Calculated properties

Calculations on the reaction Ru(chd)(CO)3 → Ru(chd)(CO)2* + CO* (Ru(chd)(CO)3 = tricarbonyl(1,3-cyclohexadiene)ruthenium) at a full inhibitor layer of ethanol (bound by EtOH → C2H5O* + ½ H2; 5.7 per nm²), less one molecule per cell, on bare Ru(0001) (1.57 nm² cell) with r2SCAN+rVV10 (remark: not checked against measurements; the inhibitors move aside, over an unknown barrier) yield a reaction energy to the adsorbed products, relative to the separated reactants of -2.90 eV.
With r2SCAN+rVV10//rev-vdW-DF2, we obtain for the dissociation of adsorbed SiCl into adsorbed Cl and Si on Mo(111) (remark: not checked against measurements) a reaction energy with each species adsorbed separately of -1.49 eV.
Calculations on the reaction NiCp2* → Ni(Cp)* + (Cp)* on Si-terminated NiSi2(111) with r2SCAN+rVV10//rev-vdW-DF2 (remark: this method puts whole depositions too far uphill) yield a reaction energy with each species adsorbed separately of -1.91 eV.
Calculations on Al(CH3)2ClF(ads) → Al(CH3)2F(ads) + Cl(ads) on RhAl(110) with mixed Al/Rh termination with optB88-vdW//rev-vdW-DF2 (remark: this method puts whole depositions too far uphill) yield a reaction energy with each species adsorbed separately of -0.22 eV.
Calculations on the reaction cyclo[C(CH3)(SiH3)CHCHCHCH]* → (MeCp)* + SiH3* on Si-terminated PtSi(011) (axes b < a < c) with optB88-vdW//rev-vdW-DF2 (remark: not checked against measurements) yield a reaction energy with each species adsorbed separately of -0.57 eV.
Calculations on the reaction Rh(EtCp)(cod)* → Rh(cyclo[CCH2CH2CHCHCH2CH2CH])(EtCp)* + H* on Rh(211) (cod: 1,5-cyclooctadiene) with rev-vdW-DF2 (remark: this method puts whole depositions too far uphill) yield a reaction energy with each species adsorbed separately of -0.38 eV.
Calculations on the reaction TiCpCl2* → TiCl2* + (Cp)* on Al-terminated γ-TiAl(110) with rev-vdW-DF2 (remark: this method puts whole depositions too far uphill) yield a reaction energy with each species adsorbed separately of 0.85 eV.
Calculations on the reaction O-H* + Ru(tmm)(CO)3 → O-Ru(CO)3(tmm·H)* (Ru(tmm)(CO)3 = tricarbonyl(trimethylenemethane)ruthenium) at a full inhibitor layer of (tert-butyl)(dimethylamino)dimethylsilane (bound by SiMe2(tBu)(NMe2) + H* → SiC6H15* + C2H7N; 2.1 per nm²), less one molecule per cell, on a-SiO2 with a surface OH coverage of 4.1 per nm² (cell footprint 1.45 nm²) with rev-vdW-DF2//r2SCAN+rVV10 (remark: not checked against measurements; one patch of a glass that a learned potential made; the slab has a lower form) yield a reaction energy to the adsorbed products, relative to the separated reactants of -0.23 eV.